Relaxed structures from a DFT study of interstitial B at the 30° Shockley partial in C (Fd-3m)

They can include metastable forms and reference structures, such as a clean host or a free molecule. Learned potentials proposed many of the starting structures, and made any amorphous part.

The defect in the dipole's cell (BC576, charge +1), relaxed in r2SCAN:
577
Lattice="13.4648 -12.3769 0.6472 12.7765 12.3769 -0.4994 0 0 10.0687" pbc="T T T"
C 7.854 5.918 -0.19
C 10.813 3.851 -0.062
C 16.622 4.379 -0.076
C 12.258 5.908 -0.055
C 16.612 5.911 -0.085
C 9.328 6.43 -0.117
C 18.056 6.431 -0.126
C 9.347 7.988 -0.105
C 9.401 1.783 -0.029
C 13.775 1.799 0.006
C 10.848 2.309 -0.022
C 15.211 2.318 -0.016
C 15.182 3.858 -0.046
C 12.268 4.366 -0.048
C 13.713 6.42 -0.049
C 13.723 7.96 -0.032
C 10.825 8.489 -0.039
C 15.174 8.469 -0.041
C 10.87 10.034 0.03
C 15.198 10.009 -0.003
C 12.342 10.549 0.041
C 8.116 -0.292 0.131
C 9.507 0.237 0.072
C 8.141 -1.854 0.205
C 6.736 -3.942 0.314
C 19.776 -3.891 0.32
C 6.735 -2.455 0.304
C 5.281 -4.43 0.376
C 3.854 -1.861 0.471
C 3.888 -0.282 0.563
C 2.508 0.251 0.629
C 2.631 1.815 0.745
C 25.889 -0.259 0.778
C 24.476 0.278 0.825
C 4.13 2.316 0.804
C 4.159 3.861 0.86
C 21.619 -0.064 1.041
C 21.677 2.407 1.019
C 21.685 3.923 1.02
C 5.643 4.358 0.97
C 7.121 6.454 1.026
C 21.644 -1.459 1.109
C 20.237 1.918 1.135
C 8.607 3.843 1.131
C 18.788 4.412 1.114
C 18.783 5.931 1.109
C 6.027 -0.437 1.202
C 7.182 1.745 1.151
C 15.949 1.808 1.243
C 8.638 2.295 1.181
C 17.378 2.337 1.199
C 13.004 3.853 1.221
C 17.353 3.875 1.17
C 10.07 4.365 1.173
C 14.451 4.368 1.212
C 10.064 5.914 1.162
C 14.44 5.906 1.205
C 11.53 6.424 1.198
C 15.887 6.42 1.186
C 11.546 7.969 1.221
C 15.892 7.953 1.197
C 13.009 8.48 1.239
C 14.573 -0.258 1.324
C 18.903 -0.216 1.295
C 7.347 0.203 1.349
C 11.656 0.251 1.328
C 16.006 0.265 1.296
C 11.593 1.794 1.261
C 13.036 2.312 1.253
C 13.048 10.024 1.289
C 14.502 10.537 1.285
C 11.756 -10.53 1.401
C 13.212 -10.023 1.396
C 13.241 -8.481 1.435
C 14.701 -7.975 1.447
C 11.784 -4.374 1.449
C 13.228 -3.859 1.435
C 13.192 -2.318 1.4
C 10.285 -1.815 1.415
C 14.632 -1.801 1.388
C 19.002 -1.76 1.444
C 10.226 -0.272 1.356
C 10.354 -7.951 1.48
C 10.353 -6.422 1.484
C 14.707 -6.432 1.462
C 11.799 -5.91 1.461
C 16.168 -5.924 1.488
C 16.153 -4.376 1.474
C 8.885 -3.881 1.496
C 17.611 -3.858 1.508
C 8.859 -2.344 1.463
C 17.562 -2.304 1.46
C 20.223 0.452 1.52
C 19.112 -6.452 1.606
C 7.456 -5.934 1.564
C 7.45 -4.415 1.558
C 6.01 -1.909 1.551
C 20.586 -4.342 1.66
C 4.559 -3.917 1.659
C 4.575 -2.394 1.674
C 22.098 -3.843 1.79
C 4.74 0.213 1.796
C 1.791 -0.27 1.872
C 0.377 0.263 1.914
C 22.283 -2.283 2.012
C 23.718 -1.792 2.004
C 23.785 -0.216 2.094
C 4.866 1.765 2.058
C 22.419 0.389 2.201
C 22.416 1.915 2.247
C 6.386 2.247 2.299
C 6.384 3.824 2.279
C 7.858 4.357 2.347
C 20.959 4.432 2.303
C 7.857 5.924 2.327
C 19.504 2.46 2.376
C 19.503 3.943 2.361
C 16.624 4.379 2.44
C 16.613 5.912 2.432
C 9.331 6.434 2.4
C 18.058 6.431 2.391
C 9.35 7.988 2.423
C 18.125 0.283 2.523
C 9.393 1.781 2.491
C 13.778 1.799 2.522
C 18.098 1.848 2.458
C 10.845 2.307 2.495
C 15.215 2.318 2.5
C 10.812 3.85 2.455
C 15.184 3.858 2.47
C 12.268 4.366 2.469
C 12.259 5.908 2.462
C 13.715 6.42 2.468
C 13.727 7.961 2.486
C 10.834 8.49 2.486
C 15.18 8.472 2.476
C 15.213 10.014 2.514
C 13.919 -10.546 2.641
C 12.455 -1.805 2.648
C 12.402 -0.261 2.594
C 16.727 -0.245 2.577
C 9.467 0.24 2.603
C 13.835 0.256 2.573
C 10.916 10.04 2.574
C 12.363 10.55 2.582
C 11.068 -9.983 2.696
C 15.389 -10.034 2.659
C 11.081 -8.457 2.72
C 15.424 -8.492 2.706
C 12.526 -7.956 2.706
C 12.529 -6.421 2.716
C 13.98 -5.912 2.716
C 9.615 -4.384 2.743
C 13.964 -4.372 2.704
C 11.053 -3.863 2.708
C 15.415 -3.859 2.711
C 11.022 -2.324 2.674
C 15.375 -2.316 2.672
C 8.118 -1.835 2.727
C 16.817 -1.791 2.673
C 8.024 -0.301 2.659
C 16.898 -7.989 2.751
C 8.183 -6.432 2.8
C 16.907 -6.437 2.765
C 9.627 -5.914 2.756
C 18.379 -5.924 2.827
C 18.373 -4.36 2.805
C 6.716 -3.899 2.835
C 6.702 -2.354 2.825
C 19.866 -2.265 2.837
C 5.278 -4.421 2.894
C 19.857 -3.825 2.87
C 3.89 -1.86 2.986
C 3.994 -0.302 3.068
C 2.557 0.246 3.13
C 21.434 -1.735 3.179
C 20.273 0.447 3.197
C 25.893 -0.255 3.315
C 2.643 1.811 3.257
C 4.136 2.309 3.316
C 21.603 -0.177 3.381
C 24.482 0.288 3.362
C 4.164 3.86 3.373
C 21.683 2.424 3.521
C 21.687 3.933 3.539
C 5.644 4.357 3.485
C 7.12 6.447 3.547
C 20.258 1.919 3.556
C 8.603 3.84 3.648
C 18.787 4.414 3.643
C 18.782 5.933 3.635
C 7.16 1.737 3.677
C 8.631 2.288 3.7
C 17.375 2.338 3.722
C 13.004 3.852 3.737
C 17.352 3.877 3.693
C 10.07 4.362 3.689
C 14.451 4.368 3.729
C 10.064 5.91 3.678
C 14.44 5.905 3.722
C 11.531 6.421 3.716
C 15.886 6.419 3.704
C 11.548 7.965 3.74
C 15.891 7.95 3.716
C 14.571 -0.257 3.848
C 18.966 -0.204 3.755
C 11.659 0.251 3.836
C 16.001 0.265 3.822
C 11.594 1.794 3.775
C 15.947 1.809 3.766
C 13.037 2.312 3.769
C 13.013 8.477 3.758
C 13.061 10.022 3.81
C 14.51 10.537 3.805
C 11.763 -10.524 3.928
C 13.215 -10.018 3.919
C 13.192 -2.318 3.918
C 10.286 -1.815 3.926
C 14.632 -1.801 3.907
C 10.232 -0.27 3.863
C 7.27 0.201 3.933
C 13.243 -8.477 3.954
C 14.704 -7.971 3.966
C 10.355 -7.945 3.998
C 10.354 -6.419 4.003
C 14.711 -6.428 3.979
C 11.8 -5.908 3.98
C 16.174 -5.918 4.005
C 11.785 -4.373 3.967
C 16.163 -4.37 3.99
C 8.885 -3.881 4.008
C 13.228 -3.858 3.953
C 17.629 -3.846 4.022
C 8.861 -2.344 3.975
C 17.599 -2.296 3.968
C 19.076 -1.741 3.983
C 19.116 -6.452 4.123
C 7.455 -5.934 4.075
C 7.45 -4.416 4.066
C 20.595 -4.361 4.185
C 4.555 -3.921 4.182
C 4.565 -2.401 4.212
C 5.985 -1.907 4.162
C 22.08 -3.863 4.313
C 22.127 -2.307 4.411
C 1.805 -0.271 4.381
C 4.66 0.218 4.38
C 0.389 0.262 4.423
C 23.628 -1.805 4.472
C 5.971 -0.435 4.525
C 23.708 -0.238 4.602
C 4.844 1.773 4.587
C 22.264 0.317 4.674
C 22.362 1.872 4.743
C 6.377 2.257 4.819
C 6.38 3.825 4.796
C 20.961 4.424 4.821
C 7.855 5.915 4.843
C 19.537 2.354 4.886
C 19.522 3.898 4.876
C 7.856 4.353 4.864
C 16.612 5.911 4.949
C 9.329 6.425 4.914
C 18.055 6.431 4.909
C 9.344 7.977 4.932
C 18.21 0.295 5.03
C 9.402 1.782 5.005
C 13.774 1.799 5.039
C 18.119 1.83 4.971
C 10.848 2.308 5.01
C 15.21 2.319 5.017
C 10.814 3.848 4.97
C 15.181 3.858 4.988
C 12.269 4.365 4.986
C 16.621 4.38 4.958
C 12.26 5.905 4.979
C 13.714 6.418 4.986
C 13.726 7.958 5.004
C 10.823 8.485 4.995
C 15.175 8.468 4.995
C 15.202 10.008 5.035
C 12.394 -0.262 5.112
C 16.764 -0.246 5.081
C 9.507 0.237 5.106
C 13.827 0.256 5.09
C 10.87 10.031 5.06
C 12.343 10.547 5.082
C 13.925 -10.546 5.156
C 11.043 -10.008 5.21
C 15.393 -10.036 5.175
C 11.068 -8.47 5.238
C 15.426 -8.493 5.222
C 12.521 -7.963 5.223
C 12.526 -6.424 5.233
C 13.979 -5.914 5.232
C 13.965 -4.373 5.219
C 11.051 -3.863 5.225
C 15.418 -3.858 5.225
C 11.017 -2.324 5.191
C 15.381 -2.314 5.182
C 8.141 -1.854 5.239
C 12.45 -1.805 5.164
C 16.835 -1.789 5.181
C 8.116 -0.293 5.165
C 16.899 -7.991 5.266
C 8.18 -6.431 5.319
C 16.908 -6.439 5.281
C 9.625 -5.914 5.274
C 18.378 -5.928 5.343
C 9.612 -4.384 5.261
C 18.373 -4.364 5.32
C 6.736 -3.942 5.349
C 6.735 -2.455 5.339
C 5.281 -4.43 5.412
C 19.848 -3.832 5.387
C 19.847 -2.256 5.364
C 3.857 -1.861 5.508
C 21.379 -1.768 5.633
C 3.889 -0.283 5.6
C 2.51 0.25 5.666
C 25.887 -0.261 5.813
C 2.632 1.814 5.781
C 4.13 2.315 5.838
C 21.508 -0.214 5.927
C 24.467 0.272 5.855
C 4.159 3.86 5.893
C 21.669 2.393 6.046
C 5.641 4.354 6.002
C 21.682 3.916 6.056
C 18.782 5.931 6.145
C 7.116 6.436 6.06
C 6.027 -0.438 6.237
C 7.182 1.743 6.185
C 20.232 1.903 6.16
C 8.638 2.292 6.215
C 17.375 2.339 6.233
C 8.607 3.838 6.164
C 17.352 3.876 6.205
C 10.072 4.358 6.204
C 14.45 4.368 6.247
C 18.787 4.411 6.15
C 10.065 5.901 6.19
C 14.44 5.905 6.24
C 11.529 6.419 6.231
C 15.887 6.42 6.221
C 15.893 7.952 6.232
C 18.887 -0.211 6.337
C 16.001 0.266 6.327
C 11.593 1.794 6.295
C 15.946 1.81 6.276
C 13.036 2.312 6.287
C 13.004 3.852 6.255
C 11.543 7.964 6.252
C 13.006 8.477 6.273
C 13.043 10.021 6.322
C 14.499 10.536 6.321
C 11.754 -10.537 6.436
C 13.211 -10.025 6.431
C 13.189 -2.318 6.43
C 10.284 -1.815 6.449
C 14.627 -1.802 6.416
C 10.225 -0.272 6.39
C 14.57 -0.257 6.355
C 7.347 0.202 6.383
C 11.656 0.251 6.362
C 13.24 -8.483 6.47
C 10.35 -7.955 6.515
C 14.701 -7.975 6.481
C 10.352 -6.424 6.52
C 14.708 -6.432 6.495
C 11.798 -5.912 6.496
C 16.17 -5.923 6.52
C 11.783 -4.375 6.483
C 16.156 -4.376 6.504
C 8.884 -3.881 6.532
C 13.226 -3.86 6.468
C 17.616 -3.855 6.535
C 8.859 -2.344 6.498
C 17.577 -2.306 6.481
C 19.037 -1.759 6.508
C 20.212 0.426 6.505
C 19.112 -6.459 6.639
C 7.455 -5.934 6.6
C 7.449 -4.415 6.594
C 6.011 -1.91 6.587
C 20.586 -4.376 6.693
C 4.56 -3.918 6.695
C 4.576 -2.394 6.71
C 22.074 -3.882 6.813
C 4.74 0.212 6.83
C 22.107 -2.33 6.858
C 1.788 -0.272 6.907
C 0.369 0.259 6.946
C 23.617 -1.821 6.965
C 23.741 -0.256 7.093
C 4.865 1.763 7.092
C 22.358 0.277 7.163
C 22.391 1.855 7.25
C 6.384 2.244 7.333
C 6.382 3.817 7.312
C 20.958 4.424 7.335
C 19.503 2.445 7.405
C 19.503 3.934 7.395
C 7.856 4.347 7.38
C 7.852 5.904 7.357
C 9.33 6.41 7.424
C 18.058 6.43 7.426
C 9.344 7.948 7.43
C 9.393 1.781 7.526
C 18.092 1.846 7.49
C 10.845 2.306 7.53
C 15.213 2.318 7.535
C 10.812 3.849 7.489
C 15.183 3.858 7.505
C 12.267 4.365 7.504
C 16.624 4.379 7.475
C 12.258 5.907 7.496
C 16.613 5.911 7.467
C 13.714 6.42 7.502
C 13.725 7.96 7.519
C 10.819 8.478 7.51
C 15.178 8.471 7.511
C 15.211 10.013 7.548
C 12.401 -0.261 7.628
C 16.713 -0.245 7.606
C 9.467 0.239 7.637
C 13.833 0.257 7.607
C 18.108 0.285 7.552
C 13.777 1.799 7.557
C 10.859 10.026 7.571
C 12.331 10.544 7.596
C 13.915 -10.55 7.674
C 11.05 -10.013 7.721
C 15.387 -10.037 7.694
C 15.421 -8.496 7.74
C 12.52 -7.966 7.739
C 12.524 -6.427 7.749
C 13.975 -5.917 7.748
C 13.959 -4.376 7.735
C 11.053 -3.864 7.742
C 15.407 -3.863 7.739
C 11.021 -2.325 7.708
C 15.36 -2.319 7.691
C 12.454 -1.805 7.681
C 16.79 -1.796 7.686
C 8.024 -0.301 7.694
C 11.07 -8.474 7.752
C 16.895 -7.994 7.784
C 8.182 -6.436 7.835
C 16.901 -6.445 7.797
C 9.626 -5.917 7.791
C 9.615 -4.386 7.778
C 18.358 -4.377 7.831
C 19.805 -2.283 7.845
C 8.118 -1.835 7.762
C 18.37 -5.937 7.857
C 5.279 -4.421 7.93
C 6.717 -3.899 7.87
C 19.832 -3.853 7.888
C 6.702 -2.354 7.86
C 3.889 -1.86 8.021
C 21.377 -1.799 8.072
C 3.992 -0.303 8.102
C 2.554 0.244 8.163
C 20.257 0.411 8.218
C 25.872 -0.264 8.338
C 2.641 1.808 8.291
C 4.133 2.305 8.35
C 21.571 -0.238 8.378
C 24.453 0.266 8.379
C 4.159 3.854 8.407
C 21.676 2.391 8.541
C 5.639 4.348 8.518
C 20.253 1.89 8.586
C 21.685 3.914 8.566
C 7.108 6.424 8.574
C 7.16 1.736 8.712
C 8.631 2.288 8.736
C 8.602 3.838 8.684
C 17.352 3.875 8.728
C 10.069 4.361 8.725
C 18.788 4.41 8.676
C 10.063 5.908 8.711
C 18.783 5.93 8.669
C 11.529 6.422 8.749
C 15.886 6.419 8.738
C 18.932 -0.221 8.776
C 11.594 1.795 8.811
C 15.946 1.809 8.8
C 13.036 2.312 8.804
C 17.375 2.338 8.756
C 13.004 3.853 8.772
C 14.45 4.368 8.764
C 14.439 5.905 8.756
C 11.543 7.966 8.769
C 15.89 7.95 8.75
C 13.007 8.478 8.788
C 13.044 10.021 8.833
C 14.501 10.536 8.833
C 13.206 -10.027 8.95
C 14.626 -1.802 8.938
C 10.232 -0.27 8.898
C 14.568 -0.257 8.883
C 11.659 0.251 8.871
C 15.996 0.265 8.856
C 11.749 -10.541 8.954
C 13.237 -8.485 8.987
C 10.351 -7.957 9.029
C 14.698 -7.977 8.999
C 10.352 -6.425 9.036
C 14.704 -6.435 9.012
C 11.798 -5.912 9.013
C 16.163 -5.928 9.037
C 11.783 -4.375 9.001
C 16.145 -4.382 9.019
C 8.885 -3.882 9.042
C 13.226 -3.861 8.986
C 17.595 -3.866 9.043
C 8.861 -2.345 9.009
C 13.189 -2.319 8.951
C 17.523 -2.309 8.96
C 10.287 -1.815 8.96
C 18.942 -1.782 8.954
C 7.27 0.201 8.968
C 7.456 -5.936 9.108
C 7.45 -4.417 9.1
C 19.105 -6.468 9.155
C 20.567 -4.404 9.198
C 4.555 -3.921 9.216
C 4.565 -2.401 9.245
C 5.984 -1.906 9.196
C 22.073 -3.932 9.302
C 22.118 -2.415 9.257
C 1.799 -0.273 9.411
C 4.659 0.218 9.414
C 23.601 -1.827 9.488
C 0.38 0.259 9.451
C 5.971 -0.434 9.559
C 23.698 -0.252 9.629
C 4.843 1.773 9.621
C 22.277 0.304 9.701
C 22.361 1.865 9.771
C 6.38 3.825 9.832
C 6.378 2.258 9.855
C 19.54 2.345 9.92
C 19.523 3.893 9.908
C 7.856 4.354 9.9
C 20.962 4.418 9.851
C 18.12 1.826 10.005
C 12.395 -0.262 10.147
C 16.76 -0.248 10.117
C 13.827 0.255 10.126
C 18.211 0.291 10.061
C 13.919 -10.55 10.187
C 11.041 -10.014 10.24
C 15.389 -10.039 10.208
C 11.018 -2.324 10.226
C 15.371 -2.316 10.218
C 19.566 -2.331 10.248
B 20.977 -2.091 10.167
C 12.452 -1.805 10.2
C 16.812 -1.791 10.209
C 11.066 -8.473 10.27
C 15.421 -8.498 10.255
C 12.519 -7.966 10.256
C 16.892 -7.999 10.301
C 16.896 -6.452 10.315
C 12.524 -6.426 10.267
C 9.625 -5.916 10.307
C 13.977 -5.916 10.266
C 9.612 -4.385 10.295
C 13.962 -4.374 10.254
C 11.051 -3.864 10.26
C 15.413 -3.861 10.26
C 8.181 -6.434 10.351
C 18.358 -5.949 10.376
C 18.333 -4.405 10.351
